At the harmonic transition-state theory on rev-vdW-DF2 level, the reaction HCOOH* → CHOH* + O* on Ru(0001) precovered with 1.3 hfac per nm² (1.59 nm² cell, hfac: hexafluoroacetylacetonate) (remark: this method missed its lab check on clean surfaces' barriers) shows a log10 of the reverse rate constant in s⁻¹ at 300 °C, per site at unit coverages of -0.2.
At the harmonic transition-state theory on rev-vdW-DF2 level, the reaction Ni(tmeda)Cl* + Al(CH3)3Cl* → Ni(tmeda)(CH3)Cl* + Al(CH3)2Cl* on Al/Ni-terminated NiAl(110) (tmeda: tetramethylethylenediamine) (remark: this method missed its lab check on barriers; a bond is so stretched that an adsorbate may be little more than its pieces; only an estimate, as no saddle converged; further bonds break past the saddle) shows a log10 of the reverse rate constant in s⁻¹ at 300 °C, per site at unit coverages of 5.8.
According to harmonic transition-state theory on optB88-vdW//rev-vdW-DF2, the reaction SiI2OCH(CH2N(CH3)2)(CH3)* → SiIOCH(CH2N(CH3)2)(CH3)* + I* on Ni/Si-terminated NiSi(010) (axes b < a < c) (remark: the same calculation in rev-vdW-DF2 missed its lab check on barriers; the surface itself rearranges; a lower minimum than the products' lies just after the saddle) has a log10 of the reverse rate constant in s⁻¹ at 300 °C, per site at unit coverages of 7.0.